crystal	case	functional	remark	⁵⁷Fe hyperfine principal value of smallest magnitude [MHz]	⁵⁷Fe principal HFCC (middle of the three by magnitude) [MHz]	principal ⁵⁷Fe hyperfine coupling constant of largest magnitude [MHz]	core contribution to A_iso(⁵⁷Fe) [MHz]
wurtzite gallium nitride	Li–Fe defect pair (Li_Ga–Fe_Ga), charge -2, spin 5/2, about Cs symmetry, nucleus: Fe with 4 N at 1.88 to 2.02 Å, part of the defect and with the most spin	HSE06 hybrid DFT	transition-metal guests' couplings missed their lab check; the orbital term is left out, and may be large	-13.6	-14.0	-14.4	-27.1